{"formula": "Zr₂CoNi", "sg": "P2₁/m", "xc": "DFT-r2SCAN", "calculated energy gap [eV]": 0.00}
{"formula": "PH4Br", "sg": "P4/nmm", "case": "neutral Br vacancy, 48-atom cell", "xc": "SCAN+rVV10", "total magnetic moment per cell [μ_B]": 1, "largest atomic spin magnetic moment [μ_B]": 0.027}